First-principles data

Calculations on In4Se3S [Pm] with HSE06@PBE yield a theoretical direct band gap of 1.147 eV.